{"formula": "Li3Pd2ZnSi2", "sg": "R3m, No. 160", "xc": "DFT (r2SCAN)", "total magnetic moment per atom [μB/atom]": 0.00}
{"formula": "YTe5", "sg": "P4/nmm, No. 129", "xc": "r²SCAN+rVV10", "total magnetic moment per atom [μB/atom]": 0.00}
{"formula": "Te5I2", "sg": "R-3m", "xc": "vdW-DF-cx", "total magnetic moment per atom [μB/atom]": 0.00}
{"formula": "TiNbRhH2", "sg": "P4/nmm, No. 129", "xc": "DFT (r2SCAN)", "remark": "the magnetic order is undecided", "total magnetic moment per atom [μB/atom]": 0.00}